Computed values

compound  case  method  remark  result
O-deficient site (V_O) with added N close to the a-Al$_{2}$O$_{3}$/a-InGaZnO$_{4}$ interface  1.2 Å into the amorphous Al2O3 from interface 1  r2SCAN  one site in one model; the glass itself may hold the carrier; the same calculation in HSE06 missed its lab check  thermodynamic charge-state transition energy (0/-1) measured from the valence band top of amorphous InGaZnO$_{4}$ 1.38 eV
interstitial O near the interface of amorphous SiO2 on amorphous InGaZnO4  2.9 Å into the amorphous InGaZnO4 from interface 2, bonded to 2 O + 1 Zn at charge +2, bonded to 1 In + 1 Si + 2 Zn at charge -2  HISS  one site in one model; its depth differs with its charge; the same calculation in HSE06 missed its lab check  thermodynamic charge-state transition energy (+2/+1) measured from the valence band top of amorphous InGaZnO$_{4}$ 1.11 eV; thermodynamic charge-state transition energy (+1/0) measured from the valence band top of amorphous InGaZnO$_{4}$ 1.60 eV